First-principles data

B2GP-PLYP-D3(BJ)//ωB97X-D3(BJ) predicts that F⁻ production by DEA to gas-phase LuF<sub>3</sub> with LuF<sub>2</sub> as the neutral fragment (remark: not checked against measurements) has an E<sub>th</sub> (thermochemical, 0 K) of 3.06 eV.
B2GP-PLYP-D3(BJ)//ωB97X-D3(BJ) predicts that the gas-phase dissociative ionization e⁻ + AlHMe2 → AlMe2 + H⁺ + 2 e⁻ (remark: not checked against measurements) has an E<sub>th</sub> (thermochemical, 0 K) of 17.12 eV.
a mean-field microkinetic model on rev-vdW-DF2 (worse than guessing on published processes) gives thermal ALD of Al3Sc on Al/Sc-terminated Al3Sc(111) from Sc(Me-amd)Cp2, then AlI3, then H2 (doses: 10 Pa for 2 s then 100 Pa for 10 s then 100 Pa for 10 s, with 5 s purges, Me-amd: N,N'-dimethylacetamidinate) (remark: this model missed its lab check; the model has no sink for the precursor's carbon, so any that stays limits growth; saturation is unsure, as dense layers rebuild the surface; etching, with solid C favoured; that may be false, as this functional puts deposition too far uphill; the amount may depend on the film's assumed reach) a net growth per cycle of aluminum at a deposition temperature of 400 °C of -11 atoms/nm² and a net growth per cycle of scandium at a deposition temperature of 400 °C of -3.8 atoms/nm².
DD-r2SCAN predicts that the Sn<sub>Si</sub>–V<sub>O</sub> pair in α-quartz SiO<sub>2</sub> (P3<sub>2</sub>21) (total magnetic moment 1 μB for q = -1 and 0 μB for q = -2) (remark: the same atoms are lower as another defect; such values missed their lab check) has a vertical transition energy for radiative electron capture, initial charge state -1 of 0.06 eV, a vertical defect-to-conduction-band transition energy, initial charge -2 of 2.87 eV, a vertical emission energy for radiative capture of a hole by the defect in charge state -2 of 7.71 eV and a vertical valence-band-to-defect transition energy, initial charge -1 of 10.52 eV.